Computed values

Within rev-vdW-DF2, the reaction NiCl2* → NiCl* + Cl* on Si-terminated NiSi2(111) precovered with 8.7 Cl per nm² (1.15 nm² cell) (remark: this method missed its lab check on clean surfaces' barriers; the saddle has no imaginary mode on a rigid slab; the surface itself rearranges) is found to have an energy of the transition state less that on the clean surface, both relative to the gas of 2.75 eV.

Within r2SCAN, an O atom (bonded to 2 In and 1 Ga; 2.87 Å from the defect) at an O vacancy holding one H (charge +1; as H on metal; the missing O was bonded to 1 In and 2 Ga; nearest metals Ga at 1.6 Å, Ga at 2.0 Å, In at 2.5 Å, Ga at 3.3 Å and Ga at 3.6 Å) in amorphous In-Ga oxide (In:Ga = 1:5) (remark: such values missed their lab check; a learned potential made the glass) is found to have a quadrupole coupling C_Q of ¹⁷O of 4.68 MHz and a field-gradient asymmetry η of 0.76.

Rhodium replacing germanium (Rh$_\text{Ge}$) in rutile GeO$_2$ (net spin moment: 1 μB for charge 0, 0 μB for charge -1) was studied in HSE06, where its transition level above valence band (0/-1) equals 1.92 eV and its transition level below conduction band (0/-1) equals 1.85 eV.

substitutional Ga on an Hf site near the amorphous HfO$_2$/amorphous InGaZn$_4$O$_7$ interface (at a depth of 6.0 Å in amorphous HfO$_2$ from interface 2, 6-fold coordinated by O) was studied in HSE06 (remark: one site in one model; involves a charge at which the stack's own anions bond to each other; not converged with the cell's size; this method missed its lab check), where its effective correlation energy U (charge +2) equals 0.10 eV.

Within PBEsol on r2SCAN geometries, sodium diffusion via vacancies in Ta$_2$C (tantalum carbide) (space group P-3m1) (replacing tantalum, with a tantalum-site vacancy as its partner) (remark: not checked against measurements; activation energies built on it missed their lab check) is found to have a migration barrier (within the (001) plane) of 4.07 eV, a upper bound on the migration barrier (in all three dimensions) of 6.64 eV and a top of the highest hop in which the guest moves (above the lowest guest-vacancy pair) of 2.52 eV.

Within r2SCAN molecular dynamics, one impact of a neutral 25 eV C atom on bare Si(100)-p(2×2) surface with asymmetric dimers (incident perpendicular to a 0 K slab, targeted 0.1 Å from the uppermost Si atom, undeflected path passing 0.10 Å from a top Si atom and 1.82 Å from one 1.4 Å below the top, depths positive below and negative above the uppermost host atom) (remark: one trajectory, not a mean) is found to have a depth of the projectile (at 22.1 fs) of -1.59 Å and a depth of the projectile (at 29.5 fs) of -2.17 Å.

Within r2SCAN on HSE06 geometries, an indium–copper defect pair (In$_\text{Hf}$–Cu$_\text{i}$) in monoclinic HfO$_2$ (space group P2$_1$/c) (charge -1, spin 1/2, about C1 symmetry, nucleus: Hf with 7 O at 2.07 to 2.28 Å and 1 Cu at 2.69 Å, 2.69 Å from the atom with the most spin) (remark: this charge is never the stable one) is found to have a net spin on the atom (in its Voronoi cell) of 0.089 electrons.

Within r2SCAN+rVV10, the reaction OH(surface) + 1/2 F2(g) → F(surface) + 1/2 O2(g) + 1/2 H2(g) on Ge(100) 2×1 with each dimer OH-capped on one atom and H-capped on the other, the OH-capped atoms all on the same side of the row, and 3.1 F per nm² substituted for OH (1.28 nm² supercell) (remark: this method missed its lab check on metals) is found to have a mean reaction energy (from zero up to this coverage) of -0.62 eV.

the gas-phase reaction NbF$_4$I + HI → NbF$_3$I$_2$ + HF was studied in PW6B95-D3(BJ)//ωB97X-D3(BJ) (remark: the same calculation in ωB97M-V missed its lab check on transition metals' reaction enthalpies), where its reaction enthalpy at 298 K equals 31.1 kJ/mol.

A surface Cu atom (bonded to 9 Cu, and to Si of the adsorbate; 0.1 Å above the adsorbate-free surface's top heavy atom) beside the adsorbed product of the step SiH2* → SiH* + H* (earlier: SiH4 dissociates at its bond to H, then the fragment gives H to the face) on pristine Cu(111) (adsorbate coverage of 1.14 per nm²) was studied in RPBE ΔSCF on r2SCAN+rVV10 geometries (remark: its lab check passed, but had no case like this; the product may have lower forms), where its core-level Cu 2p3/2 binding energy (from the Fermi level, calibrated to one measured line) equals 932.71 eV and its core-level Cu 2p3/2 binding-energy shift (relative to the substrate's own line) equals -0.10 eV.

the gas-phase reaction TaCl$_2$F$_3$ + HCl → TaCl$_3$F$_2$ + HF was studied in ωB97X-D3(BJ), where its reaction entropy at 298 K and 1 bar equals -12.5 J/(mol K) and its zero-point contribution to the reaction enthalpy equals 4.1 kJ/mol.

Within r2SCAN+rVV10, polar Pca2₁ Hf$_{0.5}$Zr$_{0.5}$O$_2$ with cation-site fractions of 12.5% Al and 6.25% W (zero stress, one Hf$_{13}$Zr$_{13}$Al$_4$W$_2$O$_{64}$ SQS supercell, coherent switching, oxygen moving across the cation planes, Pbcm pathway) is found to have a volume per cation site (at the transition state) of 31.89 Å³ and a calculated band gap (at the transition state) of 2.24 eV.

Within r2SCAN, a germanium–yttrium defect pair (Ge$_\text{Zr}$–Y$_\text{Zr}$) in monoclinic ZrO$_2$ (charge state -1) is found to have a Bader charge of O (one atom 0.8 Å from the defect's centre) of -1.33 e, a Bader charge of O (one atom 2.2 Å from the defect's centre) of -1.31 e, a Bader charge of O (one atom 2.4 Å from the defect's centre) of -1.31 e, a Bader charge of O (one atom 2.5 Å from the defect's centre) of -1.38 e, a Bader charge of Zr (one atom 2.9 Å from the defect's centre) of 2.65 e and a Bader charge of O (mean over 2 atoms 3.0 Å from the defect's centre) of -1.35 e.

The etch step (*O)SiF2(CH3) + HF(g) + NH3(g) → *OH + NH3(g) + SiF3(CH3)(g) (HF breaking the last Si-O back bond, with NH3 as the proton's relay) on α-cristobalite SiO2(101) with 4.9 single silanols per nm² (1.63 nm² cell) was studied in HSE06-D3(BJ)//r2SCAN+rVV10 (remark: r2SCAN+rVV10 missed its lab check on barriers; a barrierless path may exist; a higher saddle may lie on the way; the saddle covers only a later part of the step; the saddle covers only part of the step), where its reverse barrier (from the adsorbed products) equals 0.18 eV.

Within ωB97M-V/SMD//B3LYP-D4, the reaction in water in which HF and H$_3$O⁺ jointly split the Hf–N bond of a HfF$_3$-NH$_2$ cluster mimicking an oxidized hafnium nitride surface (3 extra explicit H2O, [preassociated etchant] = 1 M, via initial coordination of the entering group to the metal) (remark: this method missed its lab check; the change with temperature is unreliable; the metal has fewer neighbors than in many solids, so may react far more easily than its film; the metal may hold too few waters; ωB97M-V's barriers on metals are below measured ones) is found to have a Gibbs energy barrier at 80 °C (largest rise from the reactants or any minimum reached first) of 47.2 kJ/mol and a log10 of the Eyring rate per bond in s⁻¹ (80 °C, 1 mol/L of preassociated etchant) of 5.9.

the reaction Pt(CH3)2(CO)2* → Pt(CH3)(CO)2* + CH3* on Si-terminated PtSi(011) (axes b < a < c) precovered with 17.7 Pt per nm² (1.58 nm² cell) was studied in optB88-vdW//rev-vdW-DF2 (remark: the same calculation in rev-vdW-DF2 missed its lab check on clean surfaces' barriers; the clean surface's value is doubtful), where its energy of the transition state less that on the clean surface, both relative to the gas equals -0.90 eV.